Calculations on the (010) surface of Cu2ZnSiSSe3 (space group Cm) (3.8 Å film) with HSE06 yield an ionization potential of 6.11 eV.
Calculations on the point defect Pb_In (site 5 of 8) in In8N5P3 (space group Pm) (1/16 substitution) with r2SCAN yield a near-Fermi-level density of states (DOS, window half-width ≈ 0.4 eV) of 0.110 states/eV per atom.